DFT results

near-interface Si dangling bond backed by three Si, HfSiO4 on Si(001), 0.7 Å into the Si from interface 1, the upper (001) face of Si against HfSiO4 by HISS (remark: one site in one model; shallow levels aren't counted) => stable charge with the Fermi level at the VBM of Si 1 e, stable charge with the Fermi level at the CBM of Si -1 e